First-principles data

Formula & Symmetry & Method & Density of states within about 0.2 eV of the Fermi level [states/eV per atom] & Mean Fermi velocity [10⁵ m/s] \\
\hline
CaAuGe & P-6m2 & LDA (VWN) & 0.340 & 6.842 \\